{"compound": "fcc Cu(111)/rocksalt TiC(001)/fcc Cu(111) heterostructure with a TiC thickness of 4 atomic planes", "system": "stack listed bottom to top, 5:3:5 surface unit cells, maximum strain 1.8%, twist between close-packed rows of successive crystals 14° then 14°, leads aligned", "method": "r²SCAN + Landauer transport", "remark": "this method missed its lab check on sharp joins of pure metals; an idealized interface", "area-specific resistance [fΩ m²]": 8.37, "mean electron reflectivity [%]": 90.3, "area-normalised Landauer conductance, G/A [×10¹⁵ S/m²]": 0.1079}
{"compound": "In-Ga-Zn oxide (amorphous, 1:1:2 metal atomic ratio)", "system": "O atom (bonded to 1 In, 1 Ga and 1 Zn; 3.19 Å from the defect) at an O vacancy (charge +2; the missing O was bonded to 1 In and 2 Ga; nearest metals In at 2.2 Å, Ga at 3.0 Å, Ga at 3.0 Å, Zn at 3.1 Å and Ga at 3.4 Å)", "method": "LAK on r²SCAN geometries", "remark": "such values missed their lab check; a learned potential made the glass", "C_Q (e²qQ/h) of ¹⁷O [MHz]": 5.54}